Computed values

[HSE06+D3] lithium zinc arsenide LiZnAs (Pnma, #62): calculated band gap = 1.06 eV; vs experiment: LiZnAs (F-43m): band gap 1.51 eV
[hybrid DFT (HSE06)] BaPTe3 (P21/c): calculated band gap = 1.79 eV
[hybrid DFT (HSE06)] platinum sulfide PtS (P42/m, #84): calculated band gap = 1.27 eV; vs experiment: PtS (P42/mmc): optical gap 0.8 eV (298 K)
[hybrid DFT (HSE06)] PbBa2TeO6 (C2/m, #12): calculated band gap = 3.09 eV
[hybrid DFT (HSE06)] LaIO4 (Pc, #7): calculated band gap = 3.38 eV
[DFT (r2SCAN)] indium molybdenum telluride InMo3Te3 (P63/m, #176): calculated band gap = 0.00 eV; vs experiment: band gap 0 eV (a metal, no gap)
[hybrid DFT (HSE06)] zinc chloride ZnCl2 (P3121, #152): calculated band gap = 5.55 eV
[hybrid DFT (HSE06)] Rb2KScB2O6 (P-3m1, #164): calculated band gap = 4.78 eV
[hybrid DFT (HSE06)] NbI2Cl3 (Pmmn, #59): calculated band gap = 2.42 eV
[r²SCANh] lithium tin chloride Li2SnCl6 (P-31m, #162): calculated band gap = 3.40 eV
[an optimally tuned hybrid with spin-orbit coupling] magnesium gallium sulfide MgGa2S4 (I-4, #82): calculated band gap = 4.62 eV
[hybrid DFT (HSE06)] Li6NHBr2 (Fm-3m, #225): calculated band gap = 3.72 eV
[DFT (r2SCAN)] chalcopyrite InAgTe2: calculated band gap = 0.55 eV; vs experiment: band gap 0.96 eV (chalcopyrite)
[hybrid DFT (HSE06)] La2PtO2 (I4/mmm): calculated band gap = 1.25 eV
[hybrid DFT (HSE06)] rubidium thallium chloride Rb2TlCl3 (P-3m1, #164): calculated band gap = 5.03 eV
[r²SCAN+rVV10] Na3SCl (P63mc): calculated band gap = 2.89 eV